{"formula": "HfMoTe2SeS", "sg": "P-3m1", "case": "temperature: 300, bands: hse06, doping: 20", "xc": "Boltzmann transport at a constant relaxation time (r²SCAN's bands fitted to HSE06's, with spin-orbit coupling)", "constant-relaxation-time thermoelectric power for 10²⁰ electrons/cm³ at 300 K [μV/K]": -153, "conductivity effective mass at an electron concentration of 10²⁰ cm⁻³ and 300 K [mₑ]": 0.54, "N_v*K* for electrons (n = 10²⁰ cm⁻³, T = 300 K)": 4.0, "maximum n-type power factor at 300 K (τ = 10 fs) [μW/(cm K²)]": 12.4, "(S²σ)_max for electron doping along the highest-PF axis (CRTA, τ = 10 fs, T = 300 K) [μW/(cm K²)]": 18.6, "peak σS² along the most favorable axis relative to σS² along the least favorable axis at equal n-type doping (300 K)": 1000}
{"formula": "Ba3PbO", "sg": "P63/mmc", "case": "temperature: 300, bands: hse06, doping: 20", "xc": "Boltzmann transport at a constant relaxation time (r²SCAN's bands fitted to HSE06's, with spin-orbit coupling)", "constant-relaxation-time thermoelectric power for 10²⁰ electrons/cm³ at 300 K [μV/K]": -83, "conductivity effective mass at an electron concentration of 10²⁰ cm⁻³ and 300 K [mₑ]": 0.39, "N_v*K* for electrons (n = 10²⁰ cm⁻³, T = 300 K)": 2.1, "maximum n-type power factor at 300 K (τ = 10 fs) [μW/(cm K²)]": 5.5, "(S²σ)_max for electron doping along the highest-PF axis (CRTA, τ = 10 fs, T = 300 K) [μW/(cm K²)]": 7.2, "peak σS² along the most favorable axis relative to σS² along the least favorable axis at equal n-type doping (300 K)": 3.6}
{"formula": "Li2LaScCd2Sb4", "sg": "P-3m1", "case": "temperature: 300, bands: hse06, doping: 20", "xc": "Boltzmann transport at a constant relaxation time (r²SCAN's bands fitted to HSE06's, with spin-orbit coupling)", "constant-relaxation-time thermoelectric power for 10²⁰ electrons/cm³ at 300 K [μV/K]": -175, "conductivity effective mass at an electron concentration of 10²⁰ cm⁻³ and 300 K [mₑ]": 0.41, "N_v*K* for electrons (n = 10²⁰ cm⁻³, T = 300 K)": 8.1, "maximum n-type power factor at 300 K (τ = 10 fs) [μW/(cm K²)]": 21.2, "(S²σ)_max for electron doping along the highest-PF axis (CRTA, τ = 10 fs, T = 300 K) [μW/(cm K²)]": 30.8, "peak σS² along the most favorable axis relative to σS² along the least favorable axis at equal n-type doping (300 K)": 14.7}
{"formula": "HfTeSe", "sg": "P2/m", "case": "temperature: 300, bands: hse06, doping: 20", "xc": "Boltzmann transport at a constant relaxation time (r²SCAN's bands fitted to HSE06's, with spin-orbit coupling)", "constant-relaxation-time thermoelectric power for 10²⁰ electrons/cm³ at 300 K [μV/K]": -92, "conductivity effective mass at an electron concentration of 10²⁰ cm⁻³ and 300 K [mₑ]": 0.48, "N_v*K* for electrons (n = 10²⁰ cm⁻³, T = 300 K)": 1.8, "p-type Seebeck coefficient S (CRTA, p = 10²⁰ cm⁻³, T = 300 K) [μV/K]": 52, "conductivity effective mass at a hole concentration of 10²⁰ cm⁻³ and 300 K [mₑ]": 0.20, "complexity factor N_v*K* at a hole doping level of 10²⁰ cm⁻³ and T = 300 K": 2.6}
{"formula": "AgCuHgGeTe4", "sg": "I-4", "case": "temperature: 300, bands: hse06, doping: 20", "xc": "Boltzmann transport at a constant relaxation time (r²SCAN's bands fitted to HSE06's, with spin-orbit coupling)", "constant-relaxation-time thermoelectric power for 10²⁰ electrons/cm³ at 300 K [μV/K]": -44, "conductivity effective mass at an electron concentration of 10²⁰ cm⁻³ and 300 K [mₑ]": 0.20, "N_v*K* for electrons (n = 10²⁰ cm⁻³, T = 300 K)": 2.0, "maximum n-type power factor at 300 K (τ = 10 fs) [μW/(cm K²)]": 3.6, "(S²σ)_max for electron doping along the highest-PF axis (CRTA, τ = 10 fs, T = 300 K) [μW/(cm K²)]": 4.0, "peak σS² along the most favorable axis relative to σS² along the least favorable axis at equal n-type doping (300 K)": 1.4}
{"formula": "Li2LaScHg2Sb4", "sg": "P-3m1", "case": "temperature: 300, bands: hse06, doping: 20", "xc": "Boltzmann transport at a constant relaxation time (r²SCAN's bands fitted to HSE06's, with spin-orbit coupling)", "constant-relaxation-time thermoelectric power for 10²⁰ electrons/cm³ at 300 K [μV/K]": -95, "conductivity effective mass at an electron concentration of 10²⁰ cm⁻³ and 300 K [mₑ]": 0.33, "N_v*K* for electrons (n = 10²⁰ cm⁻³, T = 300 K)": 3.4, "maximum n-type power factor at 300 K (τ = 10 fs) [μW/(cm K²)]": 8.3, "(S²σ)_max for electron doping along the highest-PF axis (CRTA, τ = 10 fs, T = 300 K) [μW/(cm K²)]": 11.4, "peak σS² along the most favorable axis relative to σS² along the least favorable axis at equal n-type doping (300 K)": 1.7}
{"formula": "CdSnTe2", "sg": "I-42d", "case": "temperature: 300, bands: hse06, doping: 20", "xc": "Boltzmann transport at a constant relaxation time (r²SCAN's bands fitted to HSE06's, with spin-orbit coupling)", "constant-relaxation-time thermoelectric power for 10²⁰ electrons/cm³ at 300 K [μV/K]": -91, "conductivity effective mass at an electron concentration of 10²⁰ cm⁻³ and 300 K [mₑ]": 0.38, "N_v*K* for electrons (n = 10²⁰ cm⁻³, T = 300 K)": 2.5, "maximum n-type power factor at 300 K (τ = 10 fs) [μW/(cm K²)]": 6.4, "(S²σ)_max for electron doping along the highest-PF axis (CRTA, τ = 10 fs, T = 300 K) [μW/(cm K²)]": 8.5, "peak σS² along the most favorable axis relative to σS² along the least favorable axis at equal n-type doping (300 K)": 3.9}
{"formula": "Al2Si5As2", "sg": "P3m1", "xc": "Boltzmann transport at a constant relaxation time (r²SCAN's bands fitted to HSE06's, with spin-orbit coupling)", "constant-relaxation-time thermoelectric power for 10²⁰ electrons/cm³ at 300 K [μV/K]": -131, "conductivity effective mass at a hole concentration of 10²⁰ cm⁻³ and 300 K [mₑ]": 1.28, "p-type Seebeck coefficient S (CRTA, p = 10²⁰ cm⁻³, T = 300 K) [μV/K]": 127, "peak σS² along the most favorable axis relative to σS² along the least favorable axis at equal n-type doping (300 K)": 1000, "peak σS² along the most favourable axis relative to σS² along the least favourable axis at equal p-type doping (300 K)": 10.7, "N_v*K* for electrons (n = 10²⁰ cm⁻³, T = 300 K)": 5.0}
{"formula": "Mg3PbO", "sg": "Pm-3m", "case": "temperature: 300, bands: hse06, doping: 20", "xc": "Boltzmann transport at a constant relaxation time (r²SCAN's bands fitted to HSE06's, with spin-orbit coupling)", "constant-relaxation-time thermoelectric power for 10²⁰ electrons/cm³ at 300 K [μV/K]": 13, "conductivity effective mass at an electron concentration of 10²⁰ cm⁻³ and 300 K [mₑ]": 0.15, "N_v*K* for electrons (n = 10²⁰ cm⁻³, T = 300 K)": 5.3, "p-type Seebeck coefficient S (CRTA, p = 10²⁰ cm⁻³, T = 300 K) [μV/K]": 25, "conductivity effective mass at a hole concentration of 10²⁰ cm⁻³ and 300 K [mₑ]": 0.18, "complexity factor N_v*K* at a hole doping level of 10²⁰ cm⁻³ and T = 300 K": 12.9}
{"formula": "BiCuTe2", "sg": "R3m", "case": "temperature: 300, bands: hse06, doping: 20", "xc": "Boltzmann transport at a constant relaxation time (r²SCAN's bands fitted to HSE06's, with spin-orbit coupling)", "constant-relaxation-time thermoelectric power for 10²⁰ electrons/cm³ at 300 K [μV/K]": -41, "conductivity effective mass at an electron concentration of 10²⁰ cm⁻³ and 300 K [mₑ]": 0.25, "N_v*K* for electrons (n = 10²⁰ cm⁻³, T = 300 K)": 1.3, "p-type Seebeck coefficient S (CRTA, p = 10²⁰ cm⁻³, T = 300 K) [μV/K]": 120, "conductivity effective mass at a hole concentration of 10²⁰ cm⁻³ and 300 K [mₑ]": 0.42, "complexity factor N_v*K* at a hole doping level of 10²⁰ cm⁻³ and T = 300 K": 3.5}